Calculated properties

crystal  symmetry  case  method  remark  result
tetragonal Hf2FeIn  P4/mmm  -  PBEsol+DMFT  -  max. long-lived d moment (PM state) 0.349 μB; largest instantaneous d-shell magnetic moment 1.702 μB
triclinic W2VMoS2Te5Se  P1  -  PBEsol+DMFT  -  max. long-lived d moment (PM state) 0.295 μB; largest instantaneous d-shell magnetic moment 1.882 μB; quasiparticle mass enhancement 1.119
MoMnAs  -  (110) film, about 8 Å thick (on the ordered crystal's own axes)  PBEsol+DMFT  -  max. long-lived d moment (PM state) 1.288 μB; largest instantaneous d-shell magnetic moment 2.353 μB; quasiparticle mass enhancement 1.949
trigonal Nb3Mn8Si  P3m1  neutral Nb monovacancy (V_Nb) (next to 12 Mn and 4 Nb), 36-atom supercell  PBEsol+DMFT  -  max. long-lived d moment (PM state) 1.134 μB; largest instantaneous d-shell magnetic moment 2.378 μB
monoclinic TiMo2CrN4  Cm  C-on-N substitution (C_N) (next to 3 Cr and 3 Ti), 1-in-16 replacement  PBEsol+DMFT  doubtful: the cells may differ in a second way, such as a distortion that only some of them made, so their differences needn't come from the stated change  max. long-lived d moment (PM state) 1.107 μB; largest instantaneous d-shell magnetic moment 2.128 μB
cubic V2MoCo  Fm-3m  neutral Co monovacancy (v_Co), 32-atom supercell  PBEsol+DMFT  -  max. long-lived d moment (PM state) 0.438 μB; largest instantaneous d-shell magnetic moment 1.883 μB
Rb2CoF4  I4/mmm  (001) surface, 20.5 Å film  PBEsol+DMFT  -  max. long-lived d moment (PM state) 2.932 μB; largest instantaneous d-shell magnetic moment 2.943 μB
ilmenite-type ZnGeO3  -  Co-on-Zn substitution (Co_Zn), dopant: Co, 12.5%  PBEsol+DMFT  -  max. long-lived d moment (PM state) 2.882 μB; largest instantaneous d-shell magnetic moment 2.904 μB